First-principles data

monoclinic HfO2 (space group P21/c, monoclinic), H_{i}–La_{Hf} pair, q = -2 | DFT-r2SCAN (remark: such values missed their lab check, which had only other elements; the frozen core may make Hf's shifts 10 to 20% too large) | Hf 4f E_B(defective) − E_B(pristine) in the initial-state picture for an atom 2.7 Å from the defect centre -0.55 eV | Hf 4f E_B(defective) − E_B(pristine) in the initial-state picture for an atom 3.0 Å from the defect centre -0.41 eV